- YNi₂B₂C(100) (space group I4/mmm), 5.3 Å thick film: r2SCAN work function 4.04 eV
- LaPdGa(101̄0) (space group P6̄2m), 18.6 Å thick film: optB88-vdW density of states within about 0.2 eV of the Fermi level 0.715 states/eV per atom
- α-BaCu₂Se₂(001), 10.6 Å thick film: HSE06 (remark: doubtful: it includes the strain energy of another functional's geometry) surface energy 0.64 J/m²
- Sr₆SiSn₂(101̄0) (space group P6̄2m), 22.4 Å thick film: PBEsol calculated band gap 0.00 eV
- Nb₆Mn₅Ru (space group Immm): HSEsol density of states within about 0.4 eV of the Fermi level 0.304 states/eV per atom
- Au₅Ag₄Al(110) (space group P4/mmm), 8.3 Å thick film: r2SCAN (remark: doubtful) density of states within about 0.2 eV of the Fermi level 0.234 states/eV per atom
- rock-salt ScS (space group Fm-3m), V substituting for Sc, 1 in 16: r2SCAN lattice constant a 5.203 Å, mean distance from the doped site to its 6 nearest neighbours 2.544 Å, change in volume per atom -0.359 %
- In4Al2N3P3 (space group Cm), neutral In vacancy (next to 1 N and 3 P), 36-atom cell, from the pure elements: PET-OMat-S (machine-learned potential) formation energy 2.36 eV